Simulation summary

Within r2SCAN+rVV10, the reaction WCl4* → WCl3* + Cl* (further dissociation; following WCl5 → WCl4* + Cl*; the grafted W is bonded to four Ta of the surface) on Ta(110) surface, no adsorbates or surface termination groups (A = 1.23 nm² per surface cell) (remark: not checked against measurements; other bonds change too; the starting surface has a lower form) is found to have a reverse activation energy of 1.68 eV. Within HSE06, Ti on Zr's site next to interstitial O in monoclinic ZrO2 in P21/c (in its lowest form at each charge) (remark: not checked against measurements) is found to have a relaxation volume ΔV$_{rel}$ of the +1 charge state, Fermi energy at the valence band edge of 1.4 Å³ and an Ω$_{rel}$ for q = +1 with E$_{F}$ at the conduction-band minimum of 0.9 Å³. Ir on Ti's site in rutile TiO2 in P42/mnm (charge 0, spin 1/2, about C2h symmetry, nucleus: Ir with 6 O at 1.96 to 2.02 Å, part of the defect and with the most spin) was studied in HSE06 (remark: transition-metal guests' couplings missed their lab check; much of the isotropic part may be the PAW potential's error; the PAW potential made test molecules' isotropic parts too large; the orbital term is left out, and may be large; the isotropic part lacks core polarization; in a test radical the isotropic part was over 25% off the all-electron value), where its isotropic ¹⁹³Ir hyperfine coupling a equals -74.2 MHz. Within r2SCAN+rVV10, Bi_4 cluster on the clean MgO(100) surface (most stable three-dimensional or standing geometry) is found to have a smallest Bi-Bi separation within the cluster of 2.97 angstrom, a shortest bond length to surface O of 3.27 angstrom, a net Bader charge of the cluster of -0.03 e, a total Hirshfeld spin moment of the cluster of 0.0 Bohr magnetons and an adhesion energy relative to the free cluster frozen in its supported geometry (positive = bound) of 0.82 eV. An In atom (bonded to 5 O; 3.38 Å from the defect) at interstitial H (charge +1; as a hydroxyl; nearest metals Ga at 2.4 Å, Zn at 2.5 Å, Ga at 3.2 Å, Ga at 3.3 Å and In at 3.4 Å) in a-InGaZnO$_{4}$ (cooling rate 270 K/ps) was studied in HSE06 on r2SCAN geometries (remark: such values missed their lab check, which had only other elements; a learned potential made the glass), where its nuclear quadrupole interaction constant C_Q(¹¹⁵In) equals -104 MHz. An O atom (bonded to 3 In and 1 Ga at 2.05 to 2.25 Å) in amorphous InGaO_x (In/Ga = 2/1) (non-defective cell, melt-quench realization 8) was studied in r2SCAN with semicore states (remark: such values missed their lab check; a learned potential made the glass), where its oxygen-17 quadrupolar coupling C_Q equals -3.20 MHz. Within HSE06, Be on Ga's site next to a vacancy of Ga in wurtzite GaN in P63mc (charge -1, spin 3/2, about C1 symmetry, nucleus: N with 1 Be at 1.76 Å and 2 Ga at 1.93 Å, with the most spin) is found to have a spin-up minus spin-down p occupation in the atom's PAW sphere of 0.547 electrons. The reaction C(CH3)3* → H* + CH2C(CH3)2(g) (β-hydride elimination; the group's β H atom goes to the As atom that bore the alkyl) at two atoms of one trimer (As-C(CH3)3 and bare As) on otherwise clean GaAs(111)B-2×2 (A = 1.66 nm² per surface cell) was studied in r2SCAN+rVV10 (remark: not checked against measurements; other bonds change too), where its activation energy relative to the initial point of the path equals 1.31 eV and its reverse activation barrier measured from the adsorbed final state equals 0.48 eV. the transition state of the gas-phase protolysis Ta(N(CH3)2)5 + H2O2 → Ta(N(CH3)2)4(OOH) + HN(CH3)2 (S = 0 pathway) was studied in ωB97X-D3(BJ), where its bond-forming H···N distance equals 1.27 angstrom and its Mayer bond order of the developing hydrogen–nitrogen bond equals 0.45. Within r2SCAN on PBEsol geometries, anti-site disordering in cubic purple plague (AuAl$_{2}$) in Fm-3m (long-range order parameter S = 0.00, with 1 fully ordered and 0 fully disordered) (remark: the lattice partly rebuilt itself on relaxing; a cell changed shape, which a film might not allow; not fully relaxed) is found to have a rough proportion of the projected density of states (PDOS) at the Fermi energy due to aluminum of 42 % and a rough proportion of the projected density of states (PDOS) at the Fermi energy due to gold of 58 %. Within harmonic transition-state theory on rev-vdW-DF2, acetylacetonate transfer from adsorbed Al(CH$_{3}$CH(CH$_{2}$)CH$_{3}$)(acac) to the Al/Ru-terminated RuAl(110) surface leaving adsorbed Al(CH$_{3}$CH(CH$_{2}$)CH$_{3}$) (acac: acetylacetonate) (remark: this method missed its lab check on barriers; DFT didn't follow the whole path) is found to have a log10 of the forward rate constant in s⁻¹ at 200 °C of 4.6, a log10 of the forward rate constant in s⁻¹ at 300 °C of 6.3, a log10 of the forward rate constant in s⁻¹ at 400 °C of 7.5 and a log10 of the site-normalized backward rate constant in s⁻¹ at unit coverages, 300 °C of 10.8. A surface Zn atom (bonded to 4 O, and to Cl of the adsorbate; 1.2 Å below the adsorbate-free surface's top heavy atom) beside reacted TaCl5 (split into Cl4Ta (on O and Zn) and Cl (on Zn)) on (0001) face of wurtzite-structure ZnO after hydroxylation, carrying 5.6 OH bridges per nm² (coverage = 0.92/nm2) was studied in r2SCAN ΔSCF on r2SCAN+rVV10 geometries (remark: its lab check passed, but had no case like this; the slab has an unscreened polarization field; other products may be lower), where its Zn 2p3/2 final-state shift vs. the substrate line equals 0.27 eV. the reaction Ni(CH3N(CH2)CH2CH(CH3)O)(dmap)* → Ni(dmap)* + CH3N(CH2)CH2CH(CH3)O* on Ni(111) (dmap: 1-dimethylamino-2-propoxide) was studied in rev-vdW-DF2 (remark: the barrier may be too low, as DFT didn't follow the whole path), where its Ni–O distance in the transition state, breaking bond equals 3.00 angstrom, its ν‡ (magnitude of the imaginary frequency, fixed slab) equals 57 cm^-1, its net QTAIM charge on the adsorbate in the transition state equals -0.73 e and its ZPVE correction to the forward barrier height equals -0.01 eV. An In atom (bonded to 5 O; to 6 O without the defect; 2.28 Å from the defect) at an O vacancy holding one H (charge -1; as H on metal; the missing O was bonded to 1 In and 3 Zn; nearest metals Zn at 1.9 Å, Zn at 2.1 Å, In at 2.3 Å, Zn at 2.4 Å and Zn at 2.8 Å) in amorphous InZnO_x (In/Zn = 1/2) was studied in r²SCAN (remark: not checked against measurements; a learned potential made the glass; it may ionize in a larger cell; metals trap two of the electrons, and in HSE06 such forms are almost never as stable as charge +1; without the cell's charged background, about 0.2 eV higher per unit of positive charge; with the core hole its sign may differ), where its initial-state In 1s core-level binding energy shift relative to the In average in the defect-free film equals -0.19 eV and its initial-state In 1s core-level binding energy shift relative to the same atom in the defect-free structure equals 0.04 eV. Within PBEsol, Hf$_{0.5}$Zr$_{0.5}$O$_{2}$:Be (3.12 cat%) in the monoclinic P21/c phase with compensating V_O on 1.56% of sites (epitaxially strained to the (111) plane of the polar phase at -2% biaxial strain, in its own lowest-energy orientation, single Zr$_{16}$Hf$_{15}$BeO$_{63}$ SQS) (remark: not checked against measurements; the monoclinic phase is strongly distorted) is found to have a film energy relative to the polar orthorhombic phase (Pca2_1) film of -6.0 meV per formula unit. A C atom (in a molecule with no bond to the surface; bonded to O and Co; one of 6 alike) of intact adsorbed dicobalt hexacarbonyl tert-butylacetylene on hydroxylated α-Al$_{2}$O$_{3}$(0001) surface with 15.3 bridging OH groups per nm² (coverage = 0.73/nm2) was studied in PBEsol ΔSCF on r2SCAN+rVV10 geometries (remark: its lab check passed, but had no case like this; less sure, as electrons probably drifted into a level that the hole pulls down), where its C 1s core ionization energy (relative to the vacuum level of the surface with no adsorbate, calibrated using one experimental peak) equals 292.29 eV. Within PBEsol on rescaled r2SCAN geometries, a free-standing 1.3 nm thick (0001) film of TaN in P-6m2 (9 atomic layers, both faces Ta-terminated, with 6.7 H atoms/nm² adsorbed in an ordered layer on the top face) (remark: this method missed its lab check on elements' work functions) is found to have a work function Φ averaged over both faces of 4.97 eV. the reaction AlClF* → AlCl* + F* on Al-terminated D023-ZrAl$_{3}$(110) was studied in harmonic transition-state theory on RPBE//rev-vdW-DF2, where its log10 of the forward rate constant in s⁻¹ at 200 °C equals 8.2, its log10 of the forward rate constant in s⁻¹ at 300 °C equals 9.1, its log10 of the forward rate constant in s⁻¹ at 400 °C equals 9.7 and its log10 of the site-normalized backward rate constant in s⁻¹ at unit coverages, 300 °C equals 11.0. Within HSE06, the point defect K$_\text{i}$ in Aurivillius-phase strontium bismuth tantalate in Cmc2$_{1}$ (using elemental reference phases for the atomic chemical potentials) (remark: a lower state may be missing; not checked against measurements) is found to have a defect formation energy E^f for a mid-gap Fermi level of 0.63 eV, a preferred defect charge q with the electron chemical potential at mid-gap of 1 e and a formation energy at the VBM for charge state +1 of -1.25 eV. Within PBEsol on HSE06 geometries, the P$_\text{Ge}$-Sb$_\text{Si}$ associate in zinc-blende Si$_{0.5}$Ge$_{0.5}$ (an ordered alloy, charge +1, spin 1/2, about C3v symmetry, nucleus: P with 3 Si at 2.29 Å and 1 Sb at 2.76 Å, part of the defect and with the most spin) is found to have a net unpaired spin inside the atomic Voronoi polyhedron of 0.198 electrons. SiCl$_{4}$* dissociation to SiCl$_{3}$* + Cl* over Cl-precovered (4.8 nm⁻²), Si-terminated tetragonal WSi$_{2}$(112) (in-plane cell area 1.24 nm²) was studied in harmonic transition-state theory on RPBE//rev-vdW-DF2 (remark: the barrier may be too high, as the path starts above the reactants' lowest state; the surface itself rearranges; the layer rearranges into a higher form than its reference, and a lower one may exist), where its common logarithm of the reaction probability per surface collision from the gas phase at 300 °C, layer blocking not included equals -31.8. The W$_\text{Hf}$-H$_\text{i}$ associate in monoclinic hafnium oxide (charge +1, spin 1, about C1 symmetry, nucleus: O with 1 H at 0.98 Å, 1 W at 2.15 Å and 2 Hf at 2.20 to 2.25 Å, 2.15 Å from the atom with the most spin) was studied in HSE06, where its ¹⁷O isotropic hyperfine coupling constant equals 3.91 MHz, its anisotropic part b of the ¹⁷O hyperfine interaction (A∥ = a$_{iso}$ + 2b) equals 0.98 MHz, its C$_{Q}$(¹⁷O) equals -5.96 MHz, its quadrupolar asymmetry parameter η$_{Q}$ equals 0.61, its net unpaired spin inside the atomic Voronoi polyhedron equals 0.042 electrons and its integrated s spin density inside the atomic PAW sphere equals -0.001 electrons. Within HSE06 at r2SCAN's lattice, the O$_\text{C}$-Sc$_\text{Si}$ associate in 4H-silicon carbide (4H host, defect with charge -1 and Cs point-group symmetry) is found to have an average O–Si bond length over 2 bonds to the defect O of 1.676 angstrom. Within PBEsol ΔSCF on HSE06 geometries, an N atom (bonded to 4 Si at 1.80 to 2.03 Å; 2.0 Å from the defect's centre; 5.5 Å into the amorphous Si3N4 from the other interface) at a Si dangling bond (backed by three N) (charge +1; 6.4 Å into the amorphous Si3N4 from the interface) in a stack of SiO2 on Si3N4 (model 2) (remark: atoms' shifts narrowly missed their lab check; one small model of the interface) is found to have a nitrogen 1s binding energy minus its average over the interior of the amorphous Si$_{3}$N$_{4}$ lacking the defect of 1.93 eV, an initial-state part of ΔE$_{B}$(N 1s) w.r.t. the mean E$_{B}$ of interior sites in amorphous Si$_{3}$N$_{4}$ with the defect absent of 2.20 eV and a N 1s final-state shift, referenced to the mean peak position in the interior of the pristine amorphous Si$_{3}$N$_{4}$ of -0.27 eV. CH$_{3}$_ads on iridium (100) was studied in optB88-vdW//rev-vdW-DF2 (remark: the same calculation in rev-vdW-DF2 missed its lab check), where its chemisorption or physisorption energy (negative if bound) equals -2.26 eV and its E$_{form}$ using CH$_{4}$ gas and H$_{2}$ gas as references equals 0.15 eV. An O atom (bonded to C, and to Al of the surface) of intact adsorbed HCOOH on bare Al(111) (coverage 0.91 per nm²) was studied in r2SCAN on r2SCAN+rVV10 geometries, where its Q$_{Bader}$ of O (ground state) equals -1.38 e, its O Bader charge (core-hole state, incl. hole charge) equals -0.83 e and its adsorbate's uptake of Bader electrons in response to core ionisation (overstates the charge transfer) equals 0.42. Within PBE0-D3(BJ)/SMD//B3LYP-D4, the aqueous cleavage of the In-O bond of InF2(H2O)-OIn(OH)2(H2O) (a cluster model of In2O3) by HCl (3 further explicit waters, etchant at 1 mol/L, its parts already together, a path on which the metal first binds the new group) (remark: this method missed its lab check; includes the metal's uptake of water; the metal may hold too few waters; forms with a further bridge, which can be much lower, were left out) is found to have a G(TS1) − G(separated reactants) for In–Cl formation at 25 °C of -63.8 kJ/mol, a Gibbs free energy change from the separated reactants to the bond-intact intermediate bearing a new non-water ligand on the metal center at 25 °C of -108.0 kJ/mol, a G(TS2) − G(separated reactants) for the In–O bond-breaking step at 25 °C of -76.4 kJ/mol and a G$_{rel}$ of the product complex (25 °C, reference: infinitely separated reactants) of -90.3 kJ/mol. Within HSE06 on r2SCAN geometries, a Zn atom (bonded to 4 O; 3.91 Å from the defect) at an O vacancy holding two H (charge +2; as one H on metal and a hydroxyl; the missing O was bonded to 1 In, 1 Ga and 2 Zn; nearest metals Zn at 1.9 Å, Zn at 2.0 Å, Ga at 2.2 Å, In at 2.4 Å and Ga at 3.5 Å) in amorphous In-Ga-Zn oxide (In:Ga:Zn = 1:4:1) (remark: such values missed their lab check; a learned potential made the glass; the structure isn't a minimum in HSE06) is found to have a zinc-67 quadrupolar coupling C_Q of -27.6 MHz. the wet-etch step in which aqueous F⁻ breaks the Si-Ge bond of the SiGe cluster model SiH$_{2}$(GeH$_{3}$)-GeH$_{3}$ (extra explicit waters: 2, etchant: 1 M, mechanism: associative) was studied in PBE0-D3(BJ)/SMD//B3LYP-D4 (remark: this method missed its lab check), where its G$_{rel}$ of the product complex (25 °C, reference: infinitely separated reactants) equals -6.3 kJ/mol. Within RPBE//r2SCAN+rVV10, the reaction Br(g) → Br(surface) on Br-covered Pd(111) at a coverage of 3.8 Br atoms/nm², starting from the clean surface (surface area of 0.79 nm² per cell) (remark: r2SCAN+rVV10 missed its lab check; its electronic state is in doubt; r2SCAN+rVV10's magnetism here may be an artefact) is found to have a mean energy of reaction for building up this coverage from zero of -2.38 eV. Within HSE06, a Ga vacancy with added H near the interface of amorphous HfO2 on amorphous InGaZnO4 (1.0 Å into the amorphous InGaZnO4 from interface 1) (remark: one site in one model; a metastable level; the glass itself may hold the carrier; includes a wider rearrangement of the stack; an unsure charge correction; this method missed its lab check) is found to have a thermodynamic transition level ε(+3/+2) relative to the valence band maximum of amorphous InGaZnO$_{4}$ of 1.81 eV. The etch reaction InF3(s) + PEt3(g) → InF3(PEt3)(g) of bulk crystalline InF$_{3}$ in R-3c was studied in r2SCAN+rVV10, where its energy change of the overall reaction per etched atom equals 1.72 eV.